Computed values

crystal & space group & theory & remark & E$_f$ [eV per atom] \\
\hline
monoclinic Sr$_2$Sn$_4$TeS$_5$ & C2 & AM05 & - & -0.88 \\
triclinic Nb$_2$MoO$_8$ & P1 & DFT (PBEsol) & - & -2.44 \\
PtGeSe & Pca21 & DFT-LDA & doubtful: it includes the strain energy of another functional's geometry & -0.60 \\
K2MgZn2Se4 & C2/m & SevenNet-l3i5 (machine-learned potential) & - & -1.03 \\